Relaxed structures from a DFT study of P at the coherent interface of Ir(111) with Ru(0001)

They can include metastable forms and reference structures, such as a clean host or a free molecule. Learned potentials proposed many of the starting structures, and made any amorphous part.

A periodic cell (Ir71PRu48), relaxed in r2SCAN with the first 24 atoms held:
120
Lattice="8.1561 4.7089 0 -8.1561 4.7089 0 0 0 21.8295" pbc="T T T"
Ru -1.365 2.355 18.34
Ru 1.353 2.355 18.34
Ru 4.072 2.355 18.34
Ru -5.443 4.709 18.34
Ru -2.725 4.709 18.34
Ru -0.006 4.709 18.34
Ru 2.713 4.709 18.34
Ru 5.431 4.709 18.34
Ru 8.15 4.709 18.34
Ru -1.365 7.064 18.34
Ru 1.353 7.064 18.34
Ru 4.072 7.064 18.34
Ir -0.006 1.57 20.512
Ir 2.712 1.57 20.512
Ir -4.084 3.924 20.512
Ir -1.365 3.924 20.512
Ir 1.353 3.924 20.512
Ir 4.072 3.924 20.512
Ir 6.791 3.924 20.512
Ir -2.725 6.279 20.512
Ir -0.006 6.279 20.512
Ir 2.713 6.279 20.512
Ir 5.431 6.279 20.512
Ir 1.353 8.633 20.512
Ir -2.722 3.137 0.931
Ir -0.002 3.137 0.933
Ir 2.717 3.139 0.932
Ir -6.797 5.491 0.935
Ir -4.081 5.492 0.932
Ir -1.362 5.493 0.933
Ir 1.358 5.492 0.932
Ir 4.074 5.491 0.934
Ir 6.794 5.492 0.932
Ir -2.721 7.845 0.933
Ir -0.003 7.845 0.933
Ir 2.716 7.847 0.932
Ir -1.36 2.351 3.146
Ir 1.359 2.351 3.143
Ir -2.719 4.706 3.143
Ir -0.001 4.706 3.142
Ir 5.437 4.707 3.143
Ir -4.079 7.06 3.146
Ir 1.359 7.061 3.146
Ir 4.078 7.06 3.145
Ir 0 9.414 3.143
Ir -5.433 4.702 3.158
Ir 2.712 4.703 3.159
Ir -1.361 7.067 3.158
Ir -0.001 1.564 5.359
Ir -4.077 3.918 5.369
Ir -1.36 3.915 5.359
Ir 1.358 3.917 5.365
Ir 4.083 3.919 5.364
Ir -5.439 6.276 5.367
Ir -2.721 6.267 5.365
Ir 0.002 6.268 5.364
Ir 2.722 6.276 5.367
Ir 5.439 6.274 5.361
Ir -1.36 8.627 5.364
Ir 1.356 8.627 5.366
Ir 1.349 0.782 7.583
Ir -2.694 3.118 7.586
Ir 0.004 3.125 7.574
Ir 2.722 3.136 7.576
Ir -4.078 5.487 7.582
Ir -1.354 5.474 7.576
Ir 1.363 5.486 7.581
Ir 4.094 5.489 7.579
Ir 6.804 5.482 7.582
Ir -2.713 7.836 7.577
Ir -0.001 7.836 7.577
Ir 2.721 7.842 7.582
Ir 1.373 2.346 9.813
Ir 4.062 2.367 9.832
Ir -5.446 4.712 9.833
Ir -2.729 4.718 9.819
Ir -0.001 4.678 9.812
Ir 2.705 4.721 9.829
Ir 5.445 4.692 9.81
Ir -1.374 7.062 9.829
Ir 1.348 7.061 9.832
Ir 4.089 7.053 9.819
Ir 0.006 9.395 9.81
P -1.593 2.577 10.111
Ru -0.039 1.584 11.942
Ru 2.704 1.567 11.999
Ru -6.807 3.931 11.998
Ru -4.09 3.924 12.004
Ru 1.347 3.92 11.99
Ru 4.068 3.934 12
Ru 6.788 3.929 11.986
Ru -1.374 3.959 12.028
Ru -2.734 6.282 12.004
Ru -0.014 6.272 12.001
Ru 2.706 6.282 12.001
Ru 5.416 6.271 12.005
Ru -0.015 0.009 14.095
Ru -1.369 2.355 14.103
Ru 1.339 2.356 14.095
Ru 4.065 2.36 14.111
Ru -5.448 4.71 14.113
Ru -2.741 4.716 14.124
Ru 0.004 4.711 14.124
Ru 2.707 4.71 14.109
Ru 5.434 4.703 14.116
Ru -1.369 7.068 14.11
Ru 1.346 7.067 14.11
Ru 4.066 7.068 14.114
Ru -0.011 1.571 16.229
Ru 2.707 1.571 16.229
Ru -4.09 3.924 16.232
Ru -1.367 3.923 16.23
Ru 1.352 3.92 16.229
Ru 4.066 3.925 16.231
Ru 6.791 3.927 16.227
Ru -2.728 6.284 16.233
Ru -0.01 6.283 16.232
Ru 2.707 6.277 16.233
Ru 5.43 6.279 16.231
Ru 1.349 8.635 16.228

A periodic cell (Ir71PRu48), relaxed in r2SCAN with the first 24 atoms held:
120
Lattice="8.1561 4.7089 0 -8.1561 4.7089 0 0 0 21.8295" pbc="T T T"
Ru -1.365 2.355 18.34
Ru 1.353 2.355 18.34
Ru 4.072 2.355 18.34
Ru -5.443 4.709 18.34
Ru -2.725 4.709 18.34
Ru -0.006 4.709 18.34
Ru 2.713 4.709 18.34
Ru 5.431 4.709 18.34
Ru 8.15 4.709 18.34
Ru -1.365 7.064 18.34
Ru 1.353 7.064 18.34
Ru 4.072 7.064 18.34
Ir -0.006 1.57 20.512
Ir 2.712 1.57 20.512
Ir -4.084 3.924 20.512
Ir -1.365 3.924 20.512
Ir 1.353 3.924 20.512
Ir 4.072 3.924 20.512
Ir 6.791 3.924 20.512
Ir -2.725 6.279 20.512
Ir -0.006 6.279 20.512
Ir 2.713 6.279 20.512
Ir 5.431 6.279 20.512
Ir 1.353 8.633 20.512
Ir 1.352 0.784 0.933
Ir -2.724 3.14 0.935
Ir -0.007 3.139 0.931
Ir 2.712 3.138 0.931
Ir 5.43 3.138 0.933
Ir -4.083 5.494 0.93
Ir -1.366 5.493 0.931
Ir 1.348 5.491 0.94
Ir 4.071 5.494 0.929
Ir 6.791 5.495 0.93
Ir -0.007 7.848 0.931
Ir 2.712 7.847 0.929
Ir -1.368 2.352 3.148
Ir 1.352 2.357 3.149
Ir -5.456 4.713 3.128
Ir -2.728 4.708 3.148
Ir -0.005 4.71 3.143
Ir 2.718 4.71 3.148
Ir 5.429 4.695 3.127
Ir -1.364 7.061 3.149
Ir 1.357 7.067 3.148
Ir 4.072 7.063 3.139
Ir 8.145 4.711 3.15
Ir -4.085 7.058 3.15
Ir -2.718 1.57 5.359
Ir -0.006 1.579 5.378
Ir 2.711 1.565 5.364
Ir -4.079 3.93 5.361
Ir -1.358 3.929 5.384
Ir 1.354 3.927 5.365
Ir 4.072 3.916 5.362
Ir 6.786 3.925 5.364
Ir -2.717 6.274 5.379
Ir -0.003 6.278 5.365
Ir 2.704 6.274 5.359
Ir 1.346 8.637 5.362
P -3.004 2.969 7.338
Ir -1.359 0.813 7.591
Ir -5.429 3.144 7.583
Ir -0.002 3.143 7.585
Ir 2.706 3.128 7.58
Ir 5.416 3.143 7.582
Ir -6.808 5.478 7.582
Ir -4.058 5.489 7.591
Ir -1.361 5.496 7.585
Ir 1.348 5.491 7.578
Ir 4.081 5.502 7.583
Ir -0.019 7.849 7.58
Ir 0.004 0.003 9.828
Ir -4.072 2.362 9.844
Ir -1.349 2.36 9.84
Ir 1.362 2.353 9.829
Ir 4.079 2.363 9.828
Ir -5.423 4.712 9.828
Ir -2.713 4.721 9.839
Ir -0.012 4.706 9.821
Ir 2.716 4.713 9.825
Ir 5.444 4.726 9.829
Ir -1.362 7.072 9.829
Ir 1.358 7.065 9.825
Ru -0.015 1.576 11.991
Ru 2.717 1.57 12
Ru -4.083 3.925 12.009
Ru -1.36 3.928 12.011
Ru 1.353 3.924 11.999
Ru 4.073 3.93 11.999
Ru 6.792 3.928 12
Ru -2.725 6.268 11.991
Ru -0.007 6.279 11.999
Ru 2.721 6.284 11.995
Ru 5.432 6.28 12.009
Ru 1.358 8.632 11.999
Ru -0.003 0.002 14.105
Ru -1.366 2.355 14.116
Ru 1.353 2.353 14.103
Ru 4.075 2.357 14.105
Ru -5.442 4.71 14.111
Ru -2.725 4.709 14.116
Ru -0.005 4.71 14.108
Ru 2.711 4.711 14.105
Ru 5.433 4.71 14.111
Ru -1.367 7.065 14.103
Ru 1.354 7.062 14.105
Ru 4.072 7.064 14.115
Ru -0.006 1.57 16.23
Ru 2.711 1.571 16.229
Ru -4.086 3.924 16.231
Ru -1.363 3.926 16.231
Ru 1.354 3.924 16.229
Ru 4.071 3.924 16.228
Ru 6.79 3.922 16.229
Ru -2.725 6.279 16.23
Ru -0.006 6.28 16.229
Ru 2.711 6.278 16.23
Ru 5.431 6.277 16.232
Ru 1.352 8.633 16.228

A periodic cell (Ir72PRu48), relaxed in r2SCAN with the first 24 atoms held:
121
Lattice="8.1561 4.7089 0 -8.1561 4.7089 0 0 0 21.8295" pbc="T T T"
Ru -1.365 2.355 18.34
Ru 1.353 2.355 18.34
Ru 4.072 2.355 18.34
Ru -5.443 4.709 18.34
Ru -2.725 4.709 18.34
Ru -0.006 4.709 18.34
Ru 2.713 4.709 18.34
Ru 5.431 4.709 18.34
Ru 8.15 4.709 18.34
Ru -1.365 7.064 18.34
Ru 1.353 7.064 18.34
Ru 4.072 7.064 18.34
Ir -0.006 1.57 20.512
Ir 2.712 1.57 20.512
Ir -4.084 3.924 20.512
Ir -1.365 3.924 20.512
Ir 1.353 3.924 20.512
Ir 4.072 3.924 20.512
Ir 6.791 3.924 20.512
Ir -2.725 6.279 20.512
Ir -0.006 6.279 20.512
Ir 2.713 6.279 20.512
Ir 5.431 6.279 20.512
Ir 1.353 8.633 20.512
Ir 1.353 0.786 0.92
Ir -2.726 3.14 0.917
Ir -0.006 3.139 0.92
Ir 2.715 3.141 0.917
Ir 5.435 3.14 0.914
Ir -4.086 5.496 0.914
Ir -1.366 5.491 0.914
Ir 1.354 5.491 0.914
Ir 4.074 5.496 0.914
Ir 6.791 5.494 0.92
Ir -0.006 7.847 0.917
Ir 2.71 7.85 0.914
Ir -1.368 2.358 3.119
Ir 1.359 2.358 3.119
Ir 4.078 2.356 3.119
Ir -5.44 4.709 3.119
Ir -2.726 4.714 3.119
Ir -0.004 4.712 3.119
Ir 2.717 4.714 3.119
Ir 5.43 4.708 3.118
Ir -1.366 7.06 3.119
Ir 1.357 7.06 3.119
Ir 4.068 7.065 3.119
Ir -0.004 9.414 3.119
Ir -2.743 1.587 5.31
Ir -0.005 1.571 5.31
Ir 2.731 1.586 5.31
Ir -4.084 3.925 5.339
Ir -1.389 3.932 5.31
Ir 1.376 3.932 5.31
Ir 4.073 3.925 5.338
Ir -2.725 6.279 5.332
Ir -0.006 6.279 5.339
Ir 2.713 6.278 5.332
Ir -1.36 8.609 5.31
Ir 1.348 8.61 5.31
Ir -0.006 3.325 7.432
Ir -6.642 5.402 7.432
Ir 6.631 5.402 7.432
Ir -2.739 3.149 7.565
Ir 2.728 3.148 7.565
Ir -4.053 5.503 7.57
Ir -1.388 5.515 7.569
Ir 1.377 5.516 7.57
Ir 4.043 5.503 7.571
Ir -2.731 7.819 7.571
Ir -0.005 7.831 7.565
Ir 2.72 7.818 7.569
P -0.007 1.57 8.746
Ir -5.429 4.7 9.842
Ir -2.733 4.748 9.834
Ir -0.007 4.726 9.842
Ir 2.719 4.748 9.834
Ir 5.416 4.7 9.842
Ir -4.047 7.049 9.834
Ir -1.396 7.037 9.834
Ir 1.382 7.037 9.834
Ir 4.033 7.05 9.834
Ir -1.563 2.467 9.985
Ir 1.548 2.467 9.984
Ir -0.008 9.191 9.985
Ru -0.008 1.569 12.034
Ru -6.768 3.91 12.049
Ru -4.095 3.927 12.027
Ru 4.077 3.927 12.027
Ru 6.749 3.91 12.049
Ru -1.361 3.962 12.049
Ru 1.343 3.961 12.049
Ru -5.417 6.251 12.049
Ru -2.728 6.277 12.025
Ru -0.009 6.268 12.027
Ru 2.71 6.277 12.025
Ru 5.398 6.25 12.049
Ru -1.369 2.354 14.13
Ru 1.353 2.354 14.131
Ru 4.074 2.354 14.132
Ru -2.729 4.711 14.133
Ru 2.713 4.711 14.132
Ru 8.147 4.706 14.13
Ru -1.369 7.06 14.133
Ru 1.353 7.059 14.133
Ru 4.067 7.063 14.134
Ru -5.44 4.705 14.154
Ru -0.008 4.714 14.154
Ru 5.423 4.705 14.154
Ru -0.008 1.569 16.246
Ru 2.712 1.572 16.244
Ru -4.084 3.922 16.247
Ru -1.37 3.922 16.245
Ru 1.355 3.923 16.244
Ru 4.067 3.921 16.247
Ru 6.791 3.922 16.245
Ru -2.727 6.279 16.244
Ru -0.008 6.28 16.247
Ru 2.711 6.277 16.244
Ru 5.429 6.281 16.245
Ru 1.349 8.63 16.245

A slab (Ir72PRu48), relaxed in r2SCAN with the first 24 atoms held:
121
Lattice="8.1561 4.7089 0 -8.1561 4.7089 0 0 0 32.53" pbc="T T F"
Ru -1.365 2.354 12.793
Ru 1.354 2.354 12.793
Ru 4.073 2.354 12.793
Ru -5.443 4.709 12.793
Ru -2.724 4.709 12.793
Ru -0.005 4.709 12.793
Ru 2.713 4.709 12.793
Ru 5.432 4.709 12.793
Ru 8.151 4.709 12.793
Ru -1.365 7.063 12.793
Ru 1.354 7.063 12.793
Ru 4.073 7.063 12.793
Ir -0.005 1.57 14.965
Ir 2.713 1.569 14.965
Ir -4.083 3.924 14.965
Ir -1.365 3.924 14.965
Ir 1.354 3.924 14.965
Ir 4.073 3.924 14.965
Ir 6.791 3.924 14.965
Ir -2.724 6.278 14.965
Ir -0.005 6.278 14.965
Ir 2.713 6.278 14.965
Ir 5.432 6.278 14.965
Ir 1.354 8.633 14.965
Ru -0.007 1.569 6.504
Ru 2.712 1.569 6.505
Ru -4.085 3.923 6.505
Ru -1.366 3.923 6.504
Ru 1.353 3.923 6.505
Ru 4.071 3.923 6.504
Ru 6.79 3.923 6.505
Ru -2.725 6.278 6.504
Ru -0.006 6.278 6.504
Ru 2.712 6.278 6.504
Ru 5.431 6.278 6.504
Ru 1.353 8.632 6.504
Ru -1.365 2.354 8.546
Ru 1.353 2.354 8.546
Ru 4.072 2.354 8.546
Ru -5.443 4.709 8.546
Ru -2.724 4.708 8.545
Ru -0.006 4.708 8.545
Ru 2.713 4.708 8.545
Ru 5.431 4.708 8.545
Ru 8.15 4.708 8.545
Ru -1.365 7.063 8.545
Ru 1.353 7.063 8.546
Ru 4.072 7.063 8.545
Ru -0.008 1.568 10.677
Ru 2.711 1.568 10.677
Ru -4.086 3.922 10.676
Ru -1.367 3.922 10.676
Ru 1.352 3.922 10.676
Ru 4.07 3.923 10.676
Ru 6.789 3.923 10.676
Ru -2.726 6.277 10.676
Ru -0.008 6.277 10.676
Ru 2.711 6.277 10.676
Ru 5.429 6.277 10.676
Ru 1.351 8.631 10.677
Ir 1.356 0.785 17.211
Ir -2.722 3.14 17.214
Ir -0.004 3.14 17.214
Ir 2.716 3.14 17.215
Ir 5.434 3.14 17.214
Ir -4.081 5.495 17.215
Ir -1.363 5.494 17.214
Ir 1.356 5.495 17.214
Ir 4.074 5.495 17.214
Ir 6.793 5.494 17.215
Ir -0.004 7.849 17.215
Ir 2.716 7.849 17.214
Ir -0.001 0.002 19.431
Ir -4.08 2.356 19.432
Ir -1.358 2.354 19.428
Ir 1.357 2.354 19.43
Ir 4.072 2.354 19.428
Ir -5.441 4.711 19.43
Ir -2.721 4.709 19.432
Ir -0.002 4.711 19.432
Ir 2.715 4.711 19.432
Ir 5.435 4.709 19.432
Ir -1.363 7.065 19.432
Ir 1.357 7.069 19.428
Ir -0.006 1.573 21.659
Ir 2.719 1.572 21.659
Ir -4.081 3.925 21.661
Ir -1.366 3.928 21.653
Ir 1.357 3.925 21.661
Ir 4.08 3.928 21.653
Ir 6.794 3.925 21.662
Ir -2.717 6.282 21.653
Ir -0.004 6.274 21.653
Ir 2.717 6.274 21.653
Ir 5.43 6.282 21.653
Ir 1.357 8.63 21.659
Ir -1.351 0.793 23.866
Ir 1.357 0.786 23.854
Ir -5.449 3.147 23.865
Ir -2.723 3.142 23.858
Ir -0.002 3.13 23.865
Ir 2.717 3.128 23.865
Ir 5.437 3.142 23.856
Ir -4.091 5.502 23.865
Ir -1.362 5.495 23.866
Ir 1.358 5.493 23.858
Ir 4.075 5.495 23.866
Ir 0.009 7.855 23.866
Ir -1.39 2.372 26.027
Ir 4.103 2.371 26.028
Ir -2.713 4.714 26.035
Ir -0.01 4.714 26.034
Ir 2.723 4.715 26.035
Ir 5.428 4.713 26.035
Ir 1.357 7.032 26.028
Ir -1.363 7.057 26.035
Ir 4.075 7.056 26.034
Ir 1.357 2.424 26.118
Ir -5.38 4.676 26.118
Ir 8.094 4.676 26.117
P 1.358 0.786 27.72

A slab (Ir72PRu48), relaxed in r2SCAN with the first 24 atoms held:
121
Lattice="8.1561 4.7089 0 -8.1561 4.7089 0 0 0 32.53" pbc="T T F"
Ru -1.365 2.354 12.793
Ru 1.354 2.354 12.793
Ru 4.073 2.354 12.793
Ru -5.443 4.709 12.793
Ru -2.724 4.709 12.793
Ru -0.005 4.709 12.793
Ru 2.713 4.709 12.793
Ru 5.432 4.709 12.793
Ru 8.151 4.709 12.793
Ru -1.365 7.063 12.793
Ru 1.354 7.063 12.793
Ru 4.073 7.063 12.793
Ir -0.005 1.57 14.965
Ir 2.713 1.569 14.965
Ir -4.083 3.924 14.965
Ir -1.365 3.924 14.965
Ir 1.354 3.924 14.965
Ir 4.073 3.924 14.965
Ir 6.791 3.924 14.965
Ir -2.724 6.278 14.965
Ir -0.005 6.278 14.965
Ir 2.713 6.278 14.965
Ir 5.432 6.278 14.965
Ir 1.354 8.633 14.965
Ru -0.007 1.569 6.504
Ru 2.712 1.569 6.504
Ru -4.085 3.923 6.504
Ru -1.366 3.923 6.504
Ru 1.353 3.923 6.504
Ru 4.071 3.923 6.504
Ru 6.79 3.923 6.504
Ru -2.725 6.277 6.504
Ru -0.006 6.277 6.504
Ru 2.712 6.278 6.504
Ru 5.431 6.277 6.504
Ru 1.353 8.632 6.504
Ru -1.365 2.354 8.545
Ru 1.353 2.354 8.545
Ru 4.072 2.354 8.545
Ru -5.443 4.708 8.545
Ru -2.724 4.708 8.545
Ru -0.006 4.708 8.545
Ru 2.713 4.708 8.545
Ru 5.432 4.708 8.545
Ru 8.15 4.708 8.545
Ru -1.365 7.063 8.545
Ru 1.353 7.063 8.545
Ru 4.072 7.063 8.545
Ru -0.008 1.568 10.676
Ru 2.711 1.568 10.676
Ru -4.086 3.923 10.675
Ru -1.367 3.922 10.676
Ru 1.352 3.922 10.676
Ru 4.07 3.923 10.675
Ru 6.789 3.923 10.676
Ru -2.727 6.277 10.676
Ru -0.008 6.277 10.675
Ru 2.711 6.277 10.676
Ru 5.43 6.277 10.676
Ru 1.351 8.631 10.676
Ir -1.363 0.786 17.216
Ir 1.355 0.786 17.216
Ir -5.441 3.141 17.212
Ir -2.722 3.14 17.213
Ir -0.004 3.14 17.216
Ir 2.715 3.14 17.213
Ir 5.433 3.14 17.213
Ir -4.082 5.494 17.213
Ir -1.363 5.495 17.213
Ir 1.356 5.495 17.213
Ir 4.074 5.495 17.213
Ir -0.004 7.849 17.212
Ir -0.002 0.004 19.433
Ir -4.078 2.355 19.429
Ir -1.36 2.355 19.433
Ir 1.355 2.355 19.432
Ir 4.073 2.355 19.428
Ir -5.437 4.709 19.433
Ir -2.719 4.709 19.428
Ir -0.003 4.714 19.433
Ir 2.714 4.71 19.428
Ir 5.433 4.709 19.433
Ir -1.362 7.068 19.429
Ir 1.357 7.068 19.428
Ir -4.091 3.933 21.64
Ir 4.087 3.932 21.641
Ir -0.002 6.268 21.64
Ir -2.721 1.573 21.662
Ir -0.003 1.571 21.67
Ir 2.715 1.573 21.662
Ir -6.801 3.926 21.663
Ir -1.363 3.924 21.663
Ir 1.357 3.925 21.662
Ir 6.795 3.925 21.662
Ir -2.722 6.28 21.657
Ir 2.716 6.28 21.658
Ir -2.728 3.146 23.839
Ir 2.724 3.146 23.837
Ir -0.002 7.842 23.839
Ir -1.355 0.791 23.882
Ir 1.351 0.792 23.883
Ir -5.441 3.146 23.864
Ir -0.002 3.134 23.883
Ir 5.438 3.145 23.864
Ir -4.085 5.496 23.864
Ir -1.359 5.492 23.864
Ir 1.355 5.492 23.864
Ir 4.08 5.496 23.864
Ir -4.075 2.356 26.027
Ir 4.071 2.357 26.028
Ir -5.399 4.687 26.038
Ir -2.719 4.707 26.027
Ir 2.714 4.707 26.028
Ir 5.393 4.687 26.039
Ir -0.003 4.758 26.038
Ir -1.359 7.07 26.027
Ir 1.355 7.069 26.027
Ir -1.387 2.371 26.128
Ir 1.381 2.37 26.128
Ir -0.003 9.391 26.129
P -0.003 1.571 27.778

A slab (Ir72PRu48), relaxed in r2SCAN with the first 24 atoms held:
121
Lattice="8.1561 4.7089 0 -8.1561 4.7089 0 0 0 32.53" pbc="T T F"
Ru -1.365 2.354 12.793
Ru 1.354 2.354 12.793
Ru 4.073 2.354 12.793
Ru -5.443 4.709 12.793
Ru -2.724 4.709 12.793
Ru -0.005 4.709 12.793
Ru 2.713 4.709 12.793
Ru 5.432 4.709 12.793
Ru 8.151 4.709 12.793
Ru -1.365 7.063 12.793
Ru 1.354 7.063 12.793
Ru 4.073 7.063 12.793
Ir -0.005 1.57 14.965
Ir 2.713 1.569 14.965
Ir -4.083 3.924 14.965
Ir -1.365 3.924 14.965
Ir 1.354 3.924 14.965
Ir 4.073 3.924 14.965
Ir 6.791 3.924 14.965
Ir -2.724 6.278 14.965
Ir -0.005 6.278 14.965
Ir 2.713 6.278 14.965
Ir 5.432 6.278 14.965
Ir 1.354 8.633 14.965
P 8.149 4.708 4.912
Ru -0.007 1.7 6.438
Ru 6.675 3.858 6.439
Ru 1.466 8.567 6.438
Ru 2.747 1.59 6.515
Ru -4.097 3.908 6.502
Ru -1.348 3.922 6.501
Ru 1.333 3.921 6.502
Ru 4.081 3.907 6.502
Ru -0.007 6.238 6.514
Ru -2.735 6.296 6.502
Ru 2.719 6.295 6.501
Ru 5.396 6.298 6.514
Ru -1.364 2.354 8.542
Ru 1.351 2.353 8.543
Ru 4.078 2.358 8.549
Ru -5.446 4.707 8.543
Ru -2.725 4.709 8.549
Ru -0.007 4.703 8.548
Ru 2.713 4.709 8.549
Ru 5.432 4.707 8.542
Ru -1.366 7.065 8.542
Ru 1.354 7.065 8.542
Ru 4.066 7.066 8.548
Ru 8.15 4.709 8.56
Ru -0.009 1.564 10.674
Ru 2.71 1.568 10.687
Ru -4.089 3.925 10.675
Ru -1.368 3.92 10.676
Ru 1.352 3.919 10.675
Ru 4.072 3.925 10.677
Ru 6.791 3.924 10.674
Ru -2.724 6.278 10.676
Ru -0.008 6.278 10.687
Ru 2.708 6.278 10.676
Ru 5.43 6.277 10.687
Ru 1.347 8.633 10.674
Ir -1.365 0.789 17.216
Ir 1.354 0.789 17.216
Ir -5.442 3.143 17.215
Ir -2.724 3.143 17.215
Ir -0.006 3.145 17.215
Ir 2.713 3.143 17.215
Ir 5.431 3.143 17.215
Ir -4.084 5.498 17.215
Ir -1.365 5.498 17.215
Ir 1.354 5.499 17.215
Ir 4.072 5.497 17.215
Ir -0.006 7.852 17.216
Ir -0.005 0.007 19.431
Ir -4.083 2.362 19.433
Ir -1.365 2.362 19.431
Ir 1.354 2.362 19.431
Ir 4.072 2.361 19.433
Ir -5.443 4.716 19.431
Ir -2.724 4.716 19.431
Ir -0.005 4.716 19.433
Ir 2.713 4.716 19.431
Ir 5.432 4.716 19.431
Ir -1.365 7.071 19.431
Ir 1.354 7.07 19.431
Ir -2.726 1.578 21.659
Ir -0.007 1.578 21.658
Ir 2.712 1.578 21.659
Ir -6.804 3.933 21.658
Ir -4.085 3.933 21.659
Ir -1.366 3.933 21.659
Ir 1.352 3.933 21.659
Ir 4.071 3.933 21.659
Ir 6.789 3.933 21.658
Ir -2.726 6.287 21.659
Ir -0.007 6.287 21.659
Ir 2.712 6.287 21.659
Ir -1.367 0.795 23.866
Ir 1.352 0.795 23.866
Ir -5.445 3.15 23.867
Ir -2.726 3.149 23.866
Ir -0.007 3.149 23.867
Ir 2.711 3.15 23.866
Ir 5.43 3.15 23.867
Ir -4.085 5.504 23.866
Ir -1.367 5.504 23.866
Ir 1.352 5.504 23.866
Ir 4.071 5.504 23.866
Ir -0.007 7.859 23.866
Ir -0.007 0.011 26.037
Ir -4.086 2.365 26.037
Ir -1.367 2.366 26.037
Ir 1.352 2.366 26.037
Ir 4.07 2.365 26.037
Ir -5.445 4.72 26.037
Ir -2.726 4.72 26.037
Ir -0.008 4.72 26.037
Ir 2.711 4.72 26.037
Ir 5.43 4.72 26.037
Ir -1.367 7.074 26.037
Ir 1.352 7.074 26.037

A slab (Ir71PRu48), relaxed in r2SCAN with the first 24 atoms held:
120
Lattice="8.1561 4.7089 0 -8.1561 4.7089 0 0 0 32.53" pbc="T T F"
Ru -1.365 2.354 12.793
Ru 1.354 2.354 12.793
Ru 4.073 2.354 12.793
Ru -5.443 4.709 12.793
Ru -2.724 4.709 12.793
Ru -0.005 4.709 12.793
Ru 2.713 4.709 12.793
Ru 5.432 4.709 12.793
Ru 8.151 4.709 12.793
Ru -1.365 7.063 12.793
Ru 1.354 7.063 12.793
Ru 4.073 7.063 12.793
Ir -0.005 1.57 14.965
Ir 2.713 1.569 14.965
Ir -4.083 3.924 14.965
Ir -1.365 3.924 14.965
Ir 1.354 3.924 14.965
Ir 4.073 3.924 14.965
Ir 6.791 3.924 14.965
Ir -2.724 6.278 14.965
Ir -0.005 6.278 14.965
Ir 2.713 6.278 14.965
Ir 5.432 6.278 14.965
Ir 1.354 8.633 14.965
Ru -0.006 1.569 6.504
Ru 2.712 1.569 6.504
Ru -4.084 3.923 6.504
Ru -1.367 3.923 6.504
Ru 1.353 3.923 6.504
Ru 4.072 3.923 6.504
Ru 6.79 3.923 6.504
Ru -2.725 6.278 6.504
Ru -0.006 6.278 6.504
Ru 2.712 6.278 6.504
Ru 5.431 6.278 6.504
Ru 1.353 8.633 6.504
Ru -1.365 2.354 8.545
Ru 1.353 2.354 8.545
Ru 4.072 2.354 8.545
Ru -5.443 4.708 8.545
Ru -2.725 4.708 8.545
Ru -0.006 4.708 8.545
Ru 2.713 4.708 8.545
Ru 5.431 4.708 8.545
Ru 8.15 4.708 8.545
Ru -1.365 7.063 8.545
Ru 1.353 7.063 8.545
Ru 4.072 7.063 8.545
Ru -0.008 1.568 10.676
Ru 2.711 1.568 10.675
Ru -4.086 3.922 10.676
Ru -1.367 3.922 10.676
Ru 1.352 3.922 10.675
Ru 4.07 3.922 10.676
Ru 6.789 3.922 10.676
Ru -2.726 6.277 10.676
Ru -0.008 6.277 10.675
Ru 2.711 6.277 10.676
Ru 5.429 6.277 10.676
Ru 1.352 8.632 10.675
Ir -2.722 3.14 17.215
Ir -0.003 3.138 17.208
Ir 2.715 3.14 17.214
Ir 5.433 3.146 17.228
Ir -6.795 5.491 17.227
Ir -4.081 5.496 17.207
Ir -1.363 5.497 17.208
Ir 1.35 5.491 17.226
Ir 4.073 5.494 17.206
Ir 6.795 5.493 17.207
Ir -0.003 7.848 17.214
Ir 2.714 7.848 17.206
Ir -4.078 2.357 19.423
Ir -1.364 2.356 19.424
Ir 1.354 2.357 19.43
Ir 4.074 2.357 19.436
Ir -5.441 4.71 19.429
Ir -2.721 4.709 19.425
Ir -0.002 4.71 19.429
Ir 2.719 4.711 19.432
Ir 5.434 4.708 19.429
Ir 8.154 4.708 19.436
Ir -1.36 7.063 19.434
Ir 1.361 7.066 19.431
Ir -2.718 1.579 21.627
Ir -4.071 3.929 21.635
Ir -1.368 3.925 21.646
Ir -0.019 1.582 21.662
Ir 2.71 1.568 21.659
Ir 1.356 3.926 21.663
Ir 4.075 3.924 21.668
Ir 6.791 3.925 21.666
Ir -2.72 6.261 21.663
Ir 0.001 6.279 21.662
Ir 2.731 6.29 21.658
Ir 1.359 8.632 21.67
Ir -5.383 3.149 23.849
Ir -0.029 3.15 23.842
Ir -1.365 5.471 23.843
Ir -1.384 0.813 23.857
Ir 2.709 3.125 23.858
Ir 5.423 3.132 23.87
Ir -6.816 5.479 23.867
Ir -4.081 5.482 23.852
Ir 1.368 5.49 23.864
Ir 4.095 5.515 23.854
Ir -0.009 7.845 23.858
P -2.89 2.9 24.441
Ir 1.36 2.333 26.024
Ir 4.06 2.345 26.029
Ir -5.45 4.702 26.033
Ir -2.728 4.684 26.017
Ir -0.02 4.694 26.02
Ir 2.687 4.682 26.039
Ir 5.429 4.679 26.049
Ir 1.328 7.035 26.032
Ir -1.367 7.056 26.021
Ir -0.009 9.392 26.032
Ir -1.345 2.335 26.091
Ir 4.002 7.018 26.209
